First-principles data

We ran ωB97M-V/SMD//B3LYP-D4 on the aqueous reaction H3PO4 + Si(OH)3(OB(OH)2) → P(O)(OH)2(OB(OH)2) + Si(OH)4 (undissociated molecules at 1 mol/L in pure water, no explicit solvent) (remark: checked against only a few measurements) and found that its Gibbs energy of reaction at 25 °C is 6.8 kJ/mol and its electronic energy of reaction is 6.8 kJ/mol.

When the gas-phase dissociative ionization e⁻ + GeH(NMe2)2 → Ge(NMe2)2 + H⁺ + 2 e⁻ is calculated with r2SCAN-D4//ωB97X-D3(BJ) (remark: not checked against measurements), the thermochemical threshold energy at 0 K is 15.05 eV.

We ran transition-state theory on rev-vdW-DF2//r2SCAN+rVV10 on the reaction PhPO3H2 → C6H6O3P* + H* (by C-H scission; PhPO3H2 = phenylphosphonic acid) on clean Cu(111) (0.88 nm² periodic slab, gas held at 10 Pa) (remark: this method missed its lab check on sticking probabilities; with estimated vibrations) and found that its log10 of the rate constant of the reaction from the adsorbed state in s⁻¹ (250 °C) is -2.7.

We ran harmonic transition-state theory on optB88-vdW//rev-vdW-DF2 on the reaction CO* → C* + O* on Ir(111) precovered with 3.9 CH per nm² (in-plane cell area 1.03 nm²) (remark: the same calculation in rev-vdW-DF2 missed its lab check on clean surfaces' barriers) and found that its log10 of the forward rate constant in s⁻¹ (200 °C) is -24.8, its log10 of the forward rate constant in s⁻¹ (300 °C) is -18.4, its log10 of the forward rate constant in s⁻¹ (400 °C) is -13.9, its log10 of the backward rate constant in s⁻¹ (300 °C, per site at unit coverages) is -2.0 and its log10 of the reaction probability per collision from the gas (300 °C, if the layer doesn't block it) is -17.7.

We ran rev-vdW-DF2 on the band of the antisymmetric Al-N stretch of NH bonded to three Al (mixed with the skeletal bend at NH bonded to three Al; one mode per cell) at the reacting site after the step N-H* + HfCl4 → N-HfCl3* + HCl on AlN(10-10), with one NH2 on each top Al and one H on each top N (0.9 nm² cell) (remark: the product may have lower forms) and found that its mean length of the stretching bonds is 1.882 Å.

When a C atom (in a molecule with no bond to the surface; bonded to 3 H and C) of intact adsorbed EtOH on amorphous SiO2 with 4.1 OH per nm² (coverage 0.69 per nm²) is calculated with r2SCAN on r2SCAN+rVV10 geometries (remark: one small patch, and a learned potential made the glass; the surface is metastable, as it has a lower form), the Bader charge of C (ground state) is -0.02 e, the Bader charge of C (with the core hole, counting its charge) is -1.12 e and the adsorbate's gain of Bader electrons with the core hole (which overstates the charge transfer) is 0.06.

When an In atom (bonded to 6 O; 3.92 Å from the defect) at interstitial H (charge +1; as a hydroxyl; nearest metals Zn at 2.4 Å, Zn at 2.5 Å, In at 2.5 Å, Zn at 2.5 Å and Ga at 2.6 Å) in In-Ga-Zn oxide (amorphous, 5:1:6 metal atomic ratio) is calculated with LAK on r2SCAN geometries (remark: such values missed their lab check, which had only other elements; a learned potential made the glass), the quadrupole coupling C_Q of ¹¹⁵In is 108 MHz.

When interstitial P in zinc-blende InAs (F-43m) is calculated with r2SCAN+rVV10 with HSE06 band edges (remark: a lower state may be missing; this method missed its lab check), the highest stable charge is 1 e and the lowest stable charge is 0.00 e.

When an I atom (bonded to 3 Ru of the surface; one of 2 alike) of reacted SiH2I2 (split into Si (on Ru), 2 × H (on Ru) and 2 × I (on Ru)) on clean Ru(0001) (adsorption density 0.99 nm⁻²) is calculated with PBEsol ΔSCF on r2SCAN+rVV10 geometries (remark: not checked against measurements; other products may be lower), the core-level I 3d5/2 binding-energy shift (relative to I bonded to Si in gaseous SiH2I2, after adding the adsorbate-free surface's work function) is -1.52 eV.

When an O atom (bonded to 2 Ga and 2 Zn; 2.81 Å from the defect) at an O vacancy holding one H (charge -1; as H on metal; the missing O was bonded to 2 Ga and 2 Zn; nearest metals Ga at 1.8 Å, Zn at 2.6 Å, Zn at 2.8 Å, Zn at 3.3 Å and Zn at 3.4 Å) in amorphous ternary oxide containing gallium and zinc in a mole ratio of 1 to 2 is calculated with HSE06 on r2SCAN geometries (remark: such values missed their lab check; a learned potential made the glass; metals trap two of the electrons, and in HSE06 such forms are almost never as stable as charge +1; includes a lasting rearrangement of the glass; the sign means little, as η is near 1), the quadrupole coupling C_Q of ¹⁷O is 2.61 MHz.

When a Zn atom (bonded to 5 O; 4.00 Å from the defect) at interstitial H (charge -1; as a hydroxyl; nearest metals Ga at 2.4 Å, Zn at 2.5 Å, Zn at 2.5 Å, Zn at 2.6 Å and Zn at 3.0 Å) in amorphous ternary oxide containing gallium and zinc in a mole ratio of 1 to 5 is calculated with r2SCAN (remark: such values missed their lab check; a learned potential made the glass; it may ionize in a larger cell; metals trap two of the electrons, and in HSE06 such forms are almost never as stable as charge +1; includes a lasting rearrangement of the glass), the quadrupole coupling C_Q of ⁶⁷Zn is 17.8 MHz and the field-gradient asymmetry η is 0.47.

When the mean line of the regular O atoms inside the amorphous SiO2 in a stack of m-ZrO2(001) on a-SiO2 is calculated with r2SCAN ΔSCF on HSE06 geometries (remark: one small model of the interface; includes this model's interface dipole), the core-level O 1s binding-energy shift (relative to the mean line inside the monoclinic ZrO2) is 2.08 eV.

We ran PBEsol on r2SCAN+rVV10 geometries on Ti-for-Hf substitution at the (010)-plane 180° ferroelectric domain wall in o-phase (Pca2_1) HfO2 (tetragonal order reversed and polar layers in registry across the DW (local Pbca structure), defect charge 0, site (0, 0, 0) of the nonpolar reference cell, 1 defect/53 Å² of DW) (remark: not checked against measurements) and found that its binding energy to the wall (positive if they attract) is -0.001 eV and its size of its energy difference between the two domains is 0.000 eV.

When an isolated pair of neutral Be and Rh atoms (lowest electronic state found, relative to the separate atoms) is calculated with scalar-relativistic LDA (remark: not checked against measurements), the interaction energy (0.9 Å apart) is 43.20 eV, the interaction energy (1 Å apart) is 24.44 eV, the interaction energy (1.1 Å apart) is 13.37 eV, the interaction energy (1.2 Å apart) is 6.821 eV, the interaction energy (1.3 Å apart) is 2.809 eV and the interaction energy (1.4 Å apart) is -0.072 eV.

When decomposition of adsorbed Al(C2H5)3Cl to adsorbed Al(C2H5)2Cl and adsorbed C2H5 on Al-terminated θ-CuAl2(001) is calculated with rev-vdW-DF2 (remark: this method missed its lab check), the activation barrier from the adsorbed reactant is 0.36 eV.

When the reaction butanal → C4H7O* + H* (as an enolate) on amorphous TiO2 with 4.1 OH per nm² (1.46 nm² cell) is calculated with HSE06-D3(BJ)//r2SCAN+rVV10 (remark: not checked against measurements; one patch of a glass that a learned potential made), the reaction energy (from the separated reactants to the adsorbed products, with the surface annealed) is -0.61 eV.

When an ordered alloy formed by replacing 1 out of every 8 As atoms with S in AsGa (F-43m, #216) (Ga8As7S (F-43m), uncharged cell, stretched in the [111] direction with all other strains free to relax) is calculated with r2SCAN, the volume change (at 1% tensile strain) is 0.5 %, the volume change (at 2.5% tensile strain) is 1.3 %, the volume change (at 5% tensile strain) is 2.7 %, the volume change (at 7.5% tensile strain) is 4.4 %, the volume change (at 10% tensile strain) is 6.2 % and the volume change (at 11.2% tensile strain) is 7.1 %.

We ran optB86b-vdW on 3-layer H-MoTe2 with AbA BaB AbA stacking (stacking listed bottom to top, anions in uppercase) (remark: not checked against measurements) and found that its mean electrostatic potential at layer 2's atoms minus layer 1's (from the bottom) is 9.1 mV and its mean electrostatic potential at layer 3's atoms minus layer 2's (from the bottom) is -9.1 mV.

When Ni replacing B in c-BN (global-minimum configuration found for each charge state) is calculated with r2SCAN (remark: not checked against measurements), the transition level above valence band (0/-1) is 2.42 eV, the pressure coefficient of the transition level's height above the valence band (0/-1) is 5 meV/GPa and the pressure coefficient of the transition level's depth below the conduction band (0/-1) is -2 meV/GPa.

We ran HSE06-D3(BJ)//r2SCAN+rVV10 on the reaction InCl3* + pyridine(g) → InCl3(py)* (py = pyridine) at a top In atom (originally bonded to 5 O) on clean (111) surface of bixbyite In2O3 (surface area of 1.78 nm² per cell) (remark: not checked against measurements; a state may be metastable; the last uptake includes an O atom's return to its site) and found that its reaction energy of the ligand's uptake is -1.07 eV.

When SiCl2CH3(ads) → SiClCH3(ads) + Cl(ads) on Si-terminated Mo3Si(110) is calculated with harmonic transition-state theory on optB88-vdW//rev-vdW-DF2 (remark: the same calculation in rev-vdW-DF2 missed its lab check on barriers), the log10 of the forward rate constant in s⁻¹ (200 °C) is 9.8, the log10 of the forward rate constant in s⁻¹ (300 °C) is 10.3, the log10 of the forward rate constant in s⁻¹ (400 °C) is 10.6 and the log10 of the backward rate constant in s⁻¹ (300 °C, per site at unit coverages) is 10.8.

When the H-transfer step NH3(ad) + hfac(ad) → NH2(ad) + hfacH(ad) on the (211) facet of Rh (Hhfac: hexafluoroacetylacetone (enol), hfac: hexafluoroacetylacetonate) is calculated with harmonic transition-state theory on optB88-vdW//rev-vdW-DF2 (remark: the same calculation in rev-vdW-DF2 missed its lab check on barriers), the log10 of the backward rate constant in s⁻¹ (300 °C, per site at unit coverages) is 3.9.

When the reaction SiIOC(CH3)(CHC(CH3)(O))* → acac* + SiI* on Ni/Si-terminated NiSi(111) (acac: acetylacetonate) is calculated with harmonic transition-state theory on optB88-vdW//rev-vdW-DF2 (remark: the same calculation in rev-vdW-DF2 missed its lab check on barriers; the barrier may be too low, as DFT didn't follow the whole path), the log10 of the forward rate constant in s⁻¹ (200 °C) is 8.0, the log10 of the forward rate constant in s⁻¹ (300 °C) is 9.1, the log10 of the forward rate constant in s⁻¹ (400 °C) is 9.9 and the log10 of the backward rate constant in s⁻¹ (300 °C, per site at unit coverages) is 3.6.

We ran binary-encounter-Bethe (BEB) theory on Hartree-Fock orbitals with an ωB97M-V threshold on gaseous RuI(CO)2 (name: dicarbonyliodoruthenium) (remark: not checked against measurements; Hartree-Fock's electronic state may differ from DFT's) and found that its peak total electron-impact ionization cross section is 14.8 Å² and its electron energy at the peak of the ionization cross section is 74 eV.